Calculations on a (10-10)-oriented surface of Ti2InN MAX phase (7.9 Å film) with PBEsol yield a density of states within about 0.2 eV of the Fermi energy of 0.948 states/eV per atom.
With HSE06, we obtain for a thin (100)-oriented layer of YMnFeGe2 (about 8 Å thick) a density of states within about 0.2 eV of the Fermi energy of 0.314 states/eV per atom, a DOS spin polarization near E_F of 46.91 % and a max. atomic spin moment m_s of 3.785 μB.
Calculations on a 2D sheet of NbFeSe2 [P21/c, #14] (2 layers) with HSE06+D3(BJ) yield a density of states within about 0.2 eV of the Fermi energy of 0.092 states/eV per atom, a DOS spin polarization near E_F of 5.61 % and a max. atomic spin moment m_s of 2.908 μB.
Calculations on the (100) surface of HfCoSi [I4/mmm] (3.7 Å film) with r2SCAN yield a density of states within about 0.2 eV of the Fermi energy of 1.158 states/eV per atom.
With PBEsol, we obtain for the (100) surface of Mn3Ga2Al [Cmmm] (7.6 Å film) (remark: doubtful) a density of states within about 0.2 eV of the Fermi energy of 0.708 states/eV per atom and a DOS spin polarization near E_F of 4.65 %.
With BEEF-vdW, we obtain for Ta3Mn [P4/mmm, #123] a density of states within about 0.2 eV of the Fermi energy of 0.644 states/eV per atom and a mean carrier speed at the Fermi energy of 5.616 10⁵ m/s.
With WC, we obtain for a (1 1 0)-oriented surface of Ti3AlO [Cmcm, #63] (8.7 Å film) a density of states within about 0.2 eV of the Fermi energy of 1.000 states/eV per atom.
With LDA, we obtain for the (100) surface of KNi2Sb2P2 [Immm] (9.4 Å film) a density of states within about 0.2 eV of the Fermi energy of 0.486 states/eV per atom.
With TASK, we obtain for CeRu2P2 [I4/mmm, #139] a density of states within about 0.2 eV of the Fermi energy of 0.776 states/eV per atom.
Calculations on a (1 1 0)-oriented surface of ordered Ta0.375Nb0.625 [P4/mmm, #123] (11.6 Å film) with PBEsol yield a density of states within about 0.2 eV of the Fermi energy of 1.384 states/eV per atom.
Calculations on a (11-20)-oriented surface of ZnNbF6 [P312, #149] (12.5 Å film) with PBEsol yield a density of states within about 0.2 eV of the Fermi energy of 1.258 states/eV per atom.
Calculations on the (100) surface of LaAg2Sn2 [I4/mmm] (4.5 Å film) with LDA (remark: doubtful) yield a density of states within about 0.2 eV of the Fermi energy of 0.371 states/eV per atom.